Simulation summary

SrTe(10-10) slab [P6_3/mmc, #194], 8.0 Å slab / PBEsol / surface energy γ: 0.5 J/m^2
ordered Sr0.5Ca0.5CuAs [P-3m1, #164], neutral Cu-on-As antisite (CuAs), 24 atoms per supercell / r2SCAN / average nearest-neighbor outward relaxation at the defect site: 0.019 Å / max. displacement of host atoms: 0.043 Å
Cu3Sn(10-10) slab [P6_3/mmc, #194], 4.8 Å slab / PBEsol (remark: doubtful) / average DOS within approximately ±0.2 eV of the Fermi level: 0.367 states/eV per atom
LuH2Br, neutral H vacancy defect (VH) (10-fold site) in a sheet, 32 atoms per supercell / r2SCAN / vertical distance between the top and bottom atoms: 6.955 Å / average nearest-neighbor outward relaxation at the defect site: -0.037 Å / max. displacement of host atoms: 0.095 Å
MgFeIr2 [Fm-3m, #225] / rVV10 / ΔEf: -0.2 eV per atom
La3Rh2In3(10-10) slab [P-62m, #189], 13.2 Å slab / PBEsol / average DOS within approximately ±0.2 eV of the Fermi level: 0.678 states/eV per atom
Sc2NiAl [P4/mmm, #123] / PBEsol / lowest optical phonon frequency at Γ (imaginary shown as negative): 118.0 cm-1
Ga4SnSb2Se [I-42m, #121], As incorporated on the Sb sublattice (AsSb), on 1 of 10 sublattice sites / LDA (remark: doubtful: it includes the strain energy of another functional's geometry) / ΔE_sub: -0.4 eV
Y2ZnIn [Fm-3m, #225], neutral interstitial H atom (H_i), 32 atoms per supercell / HSE12s / average DOS within approximately ±0.4 eV of the Fermi level: 0.510 states/eV per atom
Pb2HfZr5O14 [Pm] / HSE06 / calculated VBM–CBM gap: 4.3 eV
MgGeNb2O8 [Cm, #8] / B1WC / calculated widest DOS gap near the Fermi level EF: 4.715 eV / calculated HOMO-LUMO gap: 4.715 eV
Hf2Ni4ZnGa, thin (10-10)-oriented layer, thickness ≈ 10 Å / PBEsol / length of lattice vector a: 4.034 Å / cell length b: 7.887 Å / mean NN distance: 2.418 Å / vertical distance between the top and bottom atoms: 9.126 Å